DFT results

Crystal & Space group & Case & lab value & Theory & Remark & Vacuum work function [eV] \\
\hline
Mg$_{2}$Sn$_{2}$As$_{3}$ & R3m & (11$\bar{2}$0) face, 6.1 Å film & - & DFT-LDA & - & 4.51 \\
Fe$_{3}$CoPtNi & P3m1 & (11$\bar{2}$0) face, 6.0 Å film & - & DFT-LDA & - & 5.31 \\
In2GaAsSb2 & Imm2 & (010) surface, 13.5 Å film & - & rVV10 & doubtful & 4.62 \\
Mo & Im-3m & (001) surface, 4.7 Å film & work function 4.53 eV (bcc, single crystal, (001) face) & DFT-LDA & - & 4.44 \\
scandium monoselenide & - & thin film exposing the (110) face, about 12 Å thick, with P for the outermost Se & - & DFT-LDA & - & 4.01 \\
Si2C & Fd-3m & (001) surface, 4.0 Å film & - & GGA-PBEsol & - & 4.23 \\
RhNiAl$_{2}$ & P4/mmm & (110) face, 6.3 Å film & - & GGA-PBE & - & 4.74 \\
LiZn & - & thin film exposing the (111) face, about 14 Å thick & - & GGA-PBEsol & - & 2.98 \\